DFT results

compound; functional; electron barrier from the first layer into the second [eV]; hole barrier from the first layer into the second [eV]; computed first layer's gap [eV]; computed second layer's gap [eV]
AlAs0.5Sb0.5/AlAs0.5625Sb0.4375 interface, (001) orientation, at the in-plane lattice constant of AlAs0.572Sb0.428; HSE06+SOC; -0.0702; 0.0577; 1.57; 1.55